Computed values

formula	system	functional	remark	ΔH(298 K) of reaction [eV]
reaction Co(EtCp)2(g) + 2 SiH3CH3(g) → CoSi2(s) + 2 cyclo[C(CHCH3)CHCHCHCH](g) + 2/7 cyclo[C(CCH2)CHCHCHCH](g) + 43/7 H2(g)	-	ωB97M(2) with measured sublimation enthalpies and rev-vdW-DF2's formation energy of the solid	the same calculation in ωB97M-V missed its lab check	3.90
the reaction 2 NiCp(NO)(g) + 5 [Al(CH3)2Cl]2(g) + 25/2 H2(g) → Ni2Al3(s) + 2 AlCp(g) + 5 Al(CH3)Cl2(g) + 15 CH4(g) + 2 NH3(g) + 2 H2O(g)	-	ωB97M(2) with measured sublimation enthalpies and rev-vdW-DF2's formation energy of the solid	the same calculation in ωB97M-V missed its lab check	-8.49
reaction Ir(CH2CHCHCH2)Cp(g) → Ir(s) + 9/2 C2H2(g) + H2(g)	-	CCSD(T) with measured sublimation enthalpies	-	8.12
reaction Ru(cymene)(chd)(g) + 43/3 O3(g) → Ru(s) + 16 CO2(g) + 11 H2O(g)	chd: 1,3-cyclohexadiene, cymene: p-cymene	ωB97M-V with measured sublimation enthalpies	this method missed its lab check	-119.59
the reaction Rh(EtCp)(chd)(g) + 13/2 O3(g) → Rh(s) + C6H6(g) + 7 CO2(g) + 11/2 H2O(g)	chd: 1,3-cyclohexadiene	ωB97M-V with measured sublimation enthalpies	this method missed its lab check	-55.14
reaction NiCp(NO)(g) + 6/5 SiH3Cl(g) → NiSi(s) + 4/5 CpH(g) + 1/5 SiCl2(g) + CO(g) + 4/5 HCl(g) + NH3(g)	-	ωB97M-V with measured sublimation enthalpies and rev-vdW-DF2's formation energy of the solid	this method missed its lab check	-3.75
reaction Ni(acac)2(g) + 4/3 Al(CH3)3(g) → Ni(s) + 4/3 Al(acac)(CH3)2(g) + 2/3 CH3C(CH2)OH(g) + 7/6 C2H4(g) + 1/3 CO2(g)	acac: acetylacetonate	CCSD(T) with measured sublimation enthalpies	-	-2.02
reaction Pt(CH3)2(CO)2(g) + 5/3 O3(g) → Pt(s) + 2/3 CO2(g) + 2 CO(g) + 5/3 O2(g) + 4/3 CH4(g) + 1/3 H2O(g)	-	ωB97M(2) with measured sublimation enthalpies	the same calculation in ωB97M-V missed its lab check	-7.36